DFT results

bare monoclinic ZrO2(001), etch step SF6(g) → F (on 2 Zr) + SF5 (on 1 O and 1 Zr) (SF6 breaking its S-F bond), 1.07 nm² cell
functional: r2SCAN+rVV10
remark: the surface is metastable, as it has a lower form
interatomic F-S distance in the activated complex (bond cleaved by the reaction): 2.24 Å
lower limit of the imaginary vibrational frequency at the transition state: 277 cm-1

MoS2 monolayer in which one upper S atom in 16 is vacant, etch step SF4(g) → F (on 3 Mo) + SF3 (near the surface, with no covalent bond to it) (SF4 breaking its S-F bond), 1.40 nm² supercell
functional: r2SCAN+rVV10
fluorine–sulfur separation in the transition state for the bond that breaks: 2.13 Å

clean (100) surface of nickel, etch step SF6(g) → 2 F (each on 2 Ni) + SF4 (on 2 Ni), where the SF4 is held only through its F, with no bond from its S to the surface (SF6 breaking its S-F bond), surface unit cell of 0.96 nm²
functional: r2SCAN+rVV10
interatomic F-S distance in the activated complex (bond cleaved by the reaction): 1.73 Å
lower limit of the imaginary vibrational frequency at the transition state: 432 cm-1